Q: What does r2SCAN+rVV10 give for the reaction O-H* + (O)2SiHCl* → (O)3SiH* + HCl (later ligand exchange; following O-H* + SiHCl3 → O-SiHCl2* + HCl and then O-H* + O-SiHCl2* → (O)2SiHCl* + HCl; the grafted Si is bonded to two O of the surface) on amorphous SiO2 with a surface OH concentration of 4.1 per nm² (1.45 nm² surface cell) (remark: may be largely strain; one patch of a glass that a learned potential made)?
A: The change in the reaction energy on including ZPE, with the products fully separated is -0.13 eV.

Q: What does r2SCAN+rVV10 give for the etch step (*Si)SiI3 → *SiI + SiI2(g) (SiI2 leaving) on H-Si(111) surface with each top Si atom singly terminated (1.15 nm² surface cell) (remark: this method missed its lab check on barriers)?
A: The activation barrier is 1.50 eV and the maximum energy increase from any state to any later state along the reaction path, counting desorption is 1.57 eV.

Q: What does DFT-PBEsol give for Gd-doped antipolar orthorhombic Pbca Hf0.5Zr0.5O2 with 6.25% Gd on the cation sites and 1.56% charge-compensating O vacancies on the O sites (in-plane cell vectors of the polar phase's (111) plane scaled by -3% biaxial strain, own orientation of lowest energy, one special quasi-random Hf15Zr15Gd2O63 cell) (remark: not checked against measurements)?
A: The total energy relative to the ferroelectric orthorhombic (Pca2_1) film is -7.7 meV per formula unit.

Task: estimate the TASK on r2SCAN geometries result for InAs (F-43m) with Mg on 6.25% of the In sites (1.1×10²¹ cm⁻³) (periodic array of neutral dopants, at the undoped r2SCAN+rVV10 lattice, no spin-orbit coupling) (remark: not checked against measurements).
Answer: number of free holes per dopant atom 1

Q: What does transition-state theory on optB88-vdW//r2SCAN+rVV10 give for the reaction MoO2Cl2 → MoO2Cl* + Cl* at a full inhibitor layer of pyridine (bound by pyridine → C5H4N* + ½ H2; 4.5 per nm²) on TiN(100) (clean surface) (in-plane cell area 1.78 nm², pressure of the gas 10 Pa) (remark: not checked against measurements; from a constrained structure, not a true saddle; the adsorbed precursor is ionized, so this holds only at about one per cell; the top may be a constrained point on the way into the layer; with estimated vibrations)?
A: The Arrhenius activation energy for reaction from the adsorbed state (400 °C) is 0.80 eV, the log10[k(400 °C)/s⁻¹] for the adsorbed precursor state reacting is 6.0 and the lg(r_f / s⁻¹) per site, reverse reaction excluded, T = 400 °C is 1.2.

Q: What does r2SCAN on HSE06 geometries give for the O_i-O_i complex in bixbyite In2O3 [#206] (charge +1, spin 1/2, about C1 symmetry, nucleus: In with 6 O at 2.13 to 2.24 Å, 4.89 Å from the atom with the most spin)?
A: The e²Qq/h of ¹¹⁵In is -78.0 MHz and the net spin within the atom's Voronoi cell is 0.000 electrons.

Q: What does B2GP-PLYP-D3(BJ)//ωB97X-D3(BJ) give for the gas-phase dissociative electron attachment e⁻ + SiH2(OH)2 → SiH2(OH)⁻ + OH (remark: not checked against measurements)?
A: The 0 K thermochemical limit for the reaction is 4.52 eV.

Q: What does harmonic transition-state theory on rev-vdW-DF2 give for SiH4* → SiH3* + H* on O-precovered, Si-terminated tetragonal MoSi2(112) (7.3 O/nm²) (surface cell area 1.24 nm²) (remark: this method missed its lab check on clean surfaces' barriers; the surface itself rearranges; the layer rearranges into a lower form than its reference; the layer has a lower arrangement that the search missed; counts from the reactant's rearranged layer; may include a further rebuilding of the surface)?
A: The log₁₀ of the forward rate constant k_f (s⁻¹) at 200 °C is 4.6, the log₁₀ of the forward rate constant k_f (s⁻¹) at 300 °C is 5.8, the log₁₀ of the forward rate constant k_f (s⁻¹) at 400 °C is 6.6 and the log10 of the reverse rate constant in s⁻¹ at 300 °C, per site at unit coverages is -4.0.

Task: estimate the r2SCAN+rVV10//rev-vdW-DF2 result for the reaction SiH4* → SiH3* + H* on Mo(110) precovered with 5.3 Cl per nm² (1.12 nm² cell) (remark: not checked against measurements; the layer rearranges into a higher form than its reference, and a lower one may exist; it may split as it lands).
Answer: energy change of the surface reaction, each species adsorbed on its own -0.54 eV

Q: What does B2GP-PLYP-D3(BJ)//ωB97X-D3(BJ) give for the vapor-phase elimination of atomic H from BHFCl to give BFCl (remark: not checked against measurements)?
A: The bond dissociation energy at 0 K is 4.45 eV.

Task: estimate the optB88-vdW//rev-vdW-DF2 result for OH(ads) → H(ads) + O(ads) on Ir(111) with 5.8 O atoms per nm² preadsorbed (surface cell area 1.03 nm²) (remark: the same calculation in rev-vdW-DF2 missed its lab check on clean surfaces' barriers; the barrier may be too high, as the path starts above the reactants' lowest state).
Answer: activation barrier relative to the adsorbed reactant 1.48 eV, E_a of the reverse step, with the products adsorbed apart as the reference 1.26 eV and change in transition-state energy from the clean surface, with both energies relative to the gas 0.48 eV

Task: estimate the B3LYP-D4/C-PCM result for the transition state in the aqueous cleavage of the Ti-O bond of TiF3-OTi(OH)3 (a cluster model of TiO2) by acid hydrolysis with H3O⁺ (3 further explicit waters, etchant at 1 mol/L, hydrolysis; at this point: Ti-O breaks).
Answer: Ti–O_LG distance (LG: leaving group) 3.076 angstrom and imaginary frequency magnitude 64 cm⁻¹

Q: What does DFT-r2SCAN give for Sc in fcc Rh at the Σ = 11 symmetric tilt boundary, GB plane (113), rotation axis [1-10] (replacing Rh at the most open boundary site, coverage of one solute atom per 0.84 nm²) (remark: this method missed its lab check)?
A: The energy of the segregated solute minus that of the solute on a substitutional site in bulk Rh is -0.24 eV.

Q: What does DFT-HSE06 give for Pt_Si in beta-Si3N4 (μ_tot(q = +1) = 1 μB, μ_tot(q = 0) = 0 μB) (remark: such barriers missed their lab check, and real ones can be far lower)?
A: The classical hole trapping barrier from configuration-coordinate potential energy curves, defect charge 0 before capture is 0.03 eV and the Marcus hole-capture barrier, q = 0 is 0.02 eV.

Q: What does r2SCAN+rVV10 give for a slab model of the monoclinic ZrO2 (111) surface (P21/c, free-standing, 5 cation layers) (with 4 adsorbed H2O per face in a 49 Å² surface unit cell) (remark: not checked against measurements; sensitive to the arrangement of H)?
A: The size of the vacuum-level shift from one face to the other is 0.00 eV and the ionization potential change ΔI compared with the bare slab (bulk valence band top to vacuum level, both faces averaged) is -0.80 eV.

Q: What does PBEsol on HSE06 geometries give for Al on Si's site next to interstitial O in 4H-SiC [P63mc] (4H polytype, charge 0, spin 1/2, on the quasi-cubic site of Si, about Cs symmetry, nucleus: O with 1 C at 1.37 Å, 1 Si at 1.67 Å and 1 Al at 1.86 Å, part of the defect, 1.37 Å from the atom with the most spin)?
A: The ¹⁷O isotropic hyperfine coupling constant is -11.2 MHz, the ¹⁷O axial hyperfine parameter b with A∥ = a + 2b is -14.0 MHz, the ¹⁷O quadrupolar coupling constant C_Q is 7.66 MHz and the net spin within the atom's Voronoi cell is 0.081 electrons.

Q: What does HSE06 on r2SCAN+rVV10 geometries give for cadmium-doped Hf0.5Zr0.5O2 in the polar Pca2_1 phase, Cd on 3.12% of cation sites with compensating V_O on 1.56% of O sites (zero stress, single Zr16Hf15CdO63 SQS cell, homogeneous polarization switching with polar and spacer layers interchanged) (remark: not checked against measurements; the band's highest image may be no saddle; may be too low, as this method's own top may lie elsewhere; another path to the same state is lower)?
A: The activation barrier for ferroelectric switching is 51.1 meV per formula unit.

Task: estimate the rev-vdW-DF2//r2SCAN+rVV10 result for dicarbonyl(methylcyclopentadienyl)(nitrosyl)molybdenum adsorbed on a full inhibitor layer of acetic acid (bound by AcOH + OH* → C2H3O2* + H2O; 5.4 per nm²), less one molecule per cell, on amorphous Al2O3 with 7.2 OH per nm² (1.11 nm² cell) (remark: not checked against measurements; one patch of a glass that a learned potential made; the reference layer relaxed to a lower form; the slab has a lower form).
Answer: energy change on adsorption of the intact molecule (negative if bound) -0.78 eV

Task: estimate the DFT-r2SCAN result for an O atom (bonded to 3 Ga; 2.79 Å from the defect) at interstitial H (charge +1; as a hydroxyl; nearest metals Ga at 2.4 Å, Ga at 2.5 Å, Ga at 3.0 Å, Ga at 3.3 Å and Ga at 3.4 Å) in amorphous Ga2O3 (remark: such values missed their lab check; a learned potential made the glass).
Answer: NQCC C_Q for ¹⁷O 4.02 MHz and quadrupolar asymmetry parameter η_Q 0.12

Task: estimate the HSE06 ΔSCF on r2SCAN geometries result for Al_Sc in cubic Sc2O3 (charge 0, on the Sc site with 6 O at 2.12 Å, atom: Sc with 6 O at 2.11 to 2.13 Å, 4.9 Å from the defect) (remark: such values missed their lab check, which had only other elements).
Answer: Sc 2p core-level shift relative to the same site in the perfect crystal 0.03 eV and Sc 2p core-level shift with respect to the site-averaged pristine bulk value 0.12 eV

Q: What does transition-state theory on r2SCAN+rVV10 give for AlCl3 adsorbed on Ru(0001) (clean surface) (in-plane cell area 1.01 nm², pressure of the gas 10 Pa)?
A: The log10 θ_eq of the intact molecule at 250 °C, neglecting reactions is 0.0.

Q: What does r2SCAN-D4//ωB97X-D3(BJ) give for the gas-phase dissociative electron attachment e⁻ + Mo(MeCp)2 → Mo(MeCp) + MeCp⁻ (remark: not checked against measurements)?
A: The 0 K thermochemical limit for the reaction is 3.65 eV.

Q: What does scalar-relativistic r2SCAN give for an isolated pair of neutral Ge and Cd atoms (lowest electronic state found, classical scattering by the repulsive part of the potential, Cd striking Ge at rest, by laboratory energy) (remark: not checked against measurements)?
A: The nuclear stopping cross-section S_n(E) at E = 255 eV is 545 eV Å², the nuclear stopping cross-section S_n(E) at E = 764 eV is 1060 eV Å², the nuclear stopping cross-section S_n(E) at E = 2548 eV is 1930 eV Å² and the nuclear stopping cross-section S_n(E) at E = 7643 eV is 3040 eV Å².

Task: estimate the DFT-HSE06 result for Cl_O in periclase (MgO) (remark: a further charge may be stable; this method missed its lab check).
Answer: maximum stable charge state 1 e and q_min (lowest stable charge state) 0.00 e

Q: What does ωB97M-V//ωB97X-D3(BJ) give for gaseous RhCl(OH) (name: chloro(hydroxo)rhodium) (remark: the doublet is spin-contaminated, so the true gap may differ much)?
A: The E_el(doublet) − E_el(quartet) is 0.36 eV.

Task: estimate the r2SCAN on PBEsol geometries result for oxygen atoms inserted at random interstitial positions in tetragonal Al3Ti [#139] (D0₂₂ structure, 12.0 defects per 100 lattice sites).
Answer: g(E_F), electronic density of states per atom at the Fermi level 0.43 states/(eV atom)

Task: estimate the r2SCAN with HSE06 band edges result for Gd_Zn in rhombohedral ZnInGaO4 [#160] (dopant-favourable growth limit, (Δμ_Gd, Δμ_Zn) = (-4.96, -0.21) eV with respect to the elements) (remark: the guest's 4f shell is frozen; not checked against measurements).
Answer: formation energy at the VBM for charge state +1 -1.83 eV and defect formation energy at mid-gap -0.31 eV

Q: What does HSE06 on r2SCAN geometries give for the intrinsic-type stacking fault on the (111) plane of cubic InSb [#216] (remark: the cell has little or no gap)?
A: The planar fault energy is 31.6 mJ/m².

Task: estimate the rev-vdW-DF2 result for the SiI2N(C(CH3)(NCH3))(CH3) adsorbate on Ni–Si-terminated NiSi(111) (remark: some starts fell apart, so it may be short-lived).
Answer: net Bader charge of the adsorbate -1.44 e, Δφ on adsorption at 1.16 nm² per adsorbate -0.44 eV and highest harmonic vibrational frequency of the adsorbate 3019 cm⁻¹

Q: What does r2SCAN+rVV10 give for HfO2 with the monoclinic P21/c structure, Mn acceptors on 9.38% of the cation sublattice, O-site vacancies (4.69%) providing charge compensation (0 GPa, Hf29Mn3O61 quasirandom supercell, single configuration)?
A: The Born effective charge Z* of Mn (average) is 2.41 e, the Born effective charge Z* of Hf (average) is 5.05 e and the Born effective charge Z* of O (average) is -2.52 e.

Task: estimate the scalar-relativistic MP2 result for the vanadium–rubidium neutral-atom pair in isolation (state: lowest found, energy reference: free atoms) (remark: not checked against measurements).
Answer: interaction energy ΔE_int at 1.4 Å 24.13 eV, interaction energy ΔE_int at 1.5 Å 16.41 eV, interaction energy ΔE_int at 1.6 Å 10.99 eV and interaction energy ΔE_int at 1.8 Å 5.023 eV

Task: estimate the HSE06 on r2SCAN geometries result for heavily gallium-doped 3C-SiC (F-43m, doping concentration 1.5×10²¹ cm⁻³, 3.12% Si-site substitution) (neutral dopants on a regular lattice, r2SCAN cell of the dopant-free crystal, SOC off) (remark: this method missed its lab check).
Answer: m_opt (pristine host, rigid-band model, equal hole density) 0.686 m_e and rigid-band unscreened plasma energy of the pristine host at equal hole density 1.74 eV